According to r²SCAN+rVV10, the reaction Mo(CO)6 → MoC6O6(NH2)* (in which the surface's Si-N bond parts, with what it took from the surface in brackets) at a full inhibitor layer of acetylacetone (enol) (bound by Hacac + NH2* → C5H7O2* + NH3; 3.4 per nm²), less one molecule per cell, on amorphous Si$_{3}$N$_{4}$ with surface densities of 4.3 NH$_{2}$ and 4.3 NH per nm² (1.16 nm² cell) (remark: an unconfirmed saddle; one patch of a glass that a learned potential made; the slab has a lower form) has a reacting O-Si distance at the transition state of 1.76 angstrom, a reacting C-N distance at the transition state of 1.32 angstrom and a reacting Si-N distance at the transition state of 2.34 angstrom.